r²SCAN+rVV10 gives NiAs-type molybdenum mononitride (under 7.5 GPa) an average DOS within approximately ±0.2 eV of the Fermi level of 0.442 states/eV per atom and an average Fermi velocity of 7.323 10⁵ m/s. LDA gives SnRuSr₂O₆ (C2/m, no. 12) (sheared by +3% between the [010] and [001] axes) an average DOS within approximately ±0.2 eV of the Fermi level of 0.488 states/eV per atom, a spin polarisation near the Fermi level of -95.68 % and a highest spin magnetic moment among all atomic sites of 1.310 Bohr magnetons. LDA (VWN) gives Ni2PdIn3 (Cmmm) an average DOS within approximately ±0.2 eV of the Fermi level of 0.504 states/eV per atom. SCAN gives BiSn₂Ni₆Sb (Pmm2, no. 25) an average DOS within approximately ±0.2 eV of the Fermi level of 0.502 states/eV per atom. GGA-PBE predicts that TbIn2Ga (Fm-3m) (on the lattice of TbAg2Ga) has an average DOS within approximately ±0.2 eV of the Fermi level of 0.792 states/eV per atom, an average Fermi velocity of 5.291 10⁵ m/s, a spin polarisation near the Fermi level of 34.60 % and a highest spin magnetic moment among all atomic sites of 8.225 Bohr magnetons. rVV10 gives VTiTa₂C₄ (Pmmm, no. 47) (biaxially strained by +1.6% in the (010) plane) an average DOS within approximately ±0.2 eV of the Fermi level of 0.390 states/eV per atom. GGA-PBEsol gives Nb2Ti3N5 (I4/mmm) (on the lattice of Hf2Ti3N5) an average DOS within approximately ±0.2 eV of the Fermi level of 0.449 states/eV per atom. GGA-PBE gives Ag2Ni3Sn2 (Cm) (-1.5% biaxial strain in the (010) plane) an average DOS within approximately ±0.2 eV of the Fermi level of 0.605 states/eV per atom. GGA-PBEsol gives HFeSe₂ (Cmcm, no. 63) (remark: doubtful) an average DOS within approximately ±0.2 eV of the Fermi level of 0.718 states/eV per atom. GGA-PBEsol predicts that NbHf₃N₄ (C2/m, no. 12) (biaxially strained by -1.2% in the (010) plane) has an average DOS within approximately ±0.2 eV of the Fermi level of 0.317 states/eV per atom, a total energy per atom referenced to zero strain of 6.398 meV atom⁻¹ and a mean biaxial stress (tension positive) of -7.332 GPa. GGA-PBEsol gives VTi₂Hf₂N₅ (I4/mmm, no. 139) (biaxially strained by -1% in the (001) plane) an average DOS within approximately ±0.2 eV of the Fermi level of 0.465 states/eV per atom, a total energy per atom referenced to zero strain of 4.687 meV atom⁻¹ and a mean biaxial stress (tension positive) of -7.486 GPa. GGA-PBE gives Hf₂TiCN₂ (P3̄m1, no. 164) an average DOS within approximately ±0.2 eV of the Fermi level of 0.333 states/eV per atom.